First-principles data

1. monoclinic TlV<sub>5</sub>Se<sub>8</sub> (Cm): r2SCAN Tl 6s PDOS per atom integrated over occupied states 1.9, centre of gravity of the occupied Tl 6s states with respect to the top of the valence band -5.39 eV, Tl 6p PDOS per atom integrated over occupied states 0.9, V 3d PDOS per atom integrated over occupied states 3.7, centre of gravity of the occupied V 3d states with respect to the top of the valence band -1.94 eV, Se 4p PDOS per atom integrated over occupied states 4.6
2. tetragonal RbGa<sub>2</sub>Bi<sub>2</sub> (I4/mmm): r2SCAN+rVV10 spectral width of the hyperbolic regime 0.70 eV, interband ε<sub>2</sub> averaged over 800–2500 nm 3.3
3. trigonal RbIrTeO<sub>6</sub> (P312): r2SCAN ΔE to next VB (same spin) 0.30 eV
4. tetragonal YPaN<sub>2</sub>Te (I4mm): r2SCAN Y 4d PDOS per atom integrated over occupied states 1.5, centre of gravity of the occupied Y 4d states with respect to the top of the valence band -2.81 eV, Pa 6d PDOS per atom integrated over occupied states 2.2, centre of gravity of the occupied Pa 6d states with respect to the top of the valence band -3.62 eV, Pa 5f PDOS per atom integrated over occupied states 1.6, centre of gravity of the occupied Pa 5f states with respect to the top of the valence band -1.97 eV
5. Ni6GeSb (Pmm2): r2SCAN spectral width of the hyperbolic regime 0.00 eV, interband ε<sub>2</sub> averaged over 800–2500 nm 31
6. Ca2InGe (Amm2): r2SCAN volume-normalised absorption cross-section of a small spherical particle in water over 400–700 nm 15 μm²/μm³, volume-normalised absorption cross-section of a small spherical particle in water over 700–1350 nm 5.4 μm²/μm³
7. cubic Fr<sub>2</sub>YbAgBr<sub>6</sub> (Fm-3m): HSE06 theoretical VBM–CBM gap 2.03 eV
8. SrCu8P4 (I4/m): r2SCAN elastic constant C<sub>11</sub> 152 GPa, elastic constant C<sub>12</sub> 103 GPa, elastic constant C<sub>13</sub> 60.2 GPa, elastic constant C<sub>33</sub> 162 GPa, elastic constant C<sub>44</sub> 35.3 GPa, elastic constant C<sub>66</sub> 22.4 GPa
9. orthorhombic HfCuZn<sub>2</sub> (Cmcm): r2SCAN average volume per atom 15.1 A^3/atom
10. rhombohedral Ca<sub>5</sub>In<sub>2</sub> (R-3m): r2SCAN Drude plasma frequency 0.78 eV, RMS Fermi velocity 2.55 ×10⁵ m/s, ρ<sub>0</sub> × λ 249 ×10⁻¹⁶ Ω m², ħω_p,min 0.73 eV, maximum plasma frequency 0.81 eV, resistivity × MFP along the best axis 226 ×10⁻¹⁶ Ω m²
11. tetragonal La<sub>2</sub>Pt<sub>6</sub>GeB (I4mm): r2SCAN DOS(E<sub>F</sub>) (with SOC) 0.40 per eV per atom
12. trigonal SrYAgBr<sub>6</sub> (P-31c): r2SCAN+rVV10 electron effective mass m<sub>n</sub>* (density of states) 6.4 m0, effective density of states at the conduction band edge at 300 K 4e+20 cm^-3, gap to the next-higher conduction band 0.00 eV, hole effective mass 8.0 m0, hole DOS mass m<sub>dh</sub> 7.5 m0, valence-band effective DOS at 300 K 5.1e+20 cm^-3